* Fe3O4 in I41/amd: HSE06 hybrid DFT density of states N(E) averaged over approximately E_F ± 0.4 eV 0.136 states/eV per atom, near-E_F spin polarization -100 %, largest local spin magnetic moment μ_spin 4.015 μB; vs observed: Fe3O4 (Fd-3m): ordered moment 3.82 μB (single crystal, for Fe, 298 K, A (tetrahedral) site, 1.2% Ti, room temperature uncertain)
* CaMg2Rh in Pnma: r2SCAN+SOC density of states N(E) averaged over approximately E_F ± 0.4 eV 0.463 states/eV per atom